DFT results

r2SCAN gives the (151) surface of Tb2Zn2Ga3 (Cmcm) an E_surf of 1.2 J/m2. r2SCAN predicts that the (10-1) surface of Zn2Si2SbP3 (C2) has an E_surf of 0.8 J/m2. RPBE gives Ni₂B(321) (I4/mcm) (NM calculation) an E_surf of 2.0 J/m2. r2SCAN+rVV10 predicts that TaS(213̄0) (P6₃/mmc) has an E_surf of 0.9 J/m2.